We ran PBE linear response on MnB (Cmcm) (transition: Curie) and found that its Curie-Weiss temperature from linear response is 972 K. As measured, MnB (Pnma) has a Curie-Weiss temperature of 575 K. When the barium copper oxide BaCu₂O₃ (I4₁/amd) is calculated with r²SCAN, the mass per unit volume is 6.02 g/cc, the decomposition energy (negative if stable) is 37 meV atom⁻¹ and the energy of cohesion is 4.52 eV atom⁻¹. We ran r²SCAN on ThSO₄F₂ (P4/n) and found that its E_f is -2.92 eV atom⁻¹. We ran r²SCAN+U on Zr2MoO4(PO4)2 (Pbcn) and found that its E_f is -2.90 eV atom⁻¹.